| compound | symmetry | functional | bulk modulus [GPa] |
|---|---|---|---|
| Cs2TlNiBr3Cl3 | I4/mmm | DFT-r2SCAN | 24 |
| LaTh3Cr8Si8 | P4/mmm | DFT-r2SCAN | 111 |
| α-AgSbS2 | C2/c | DFT-r2SCAN | 26 |
| tetragonal As2Ba3InNaO5Sc2 | I-4m2 | DFT-r2SCAN | 76 |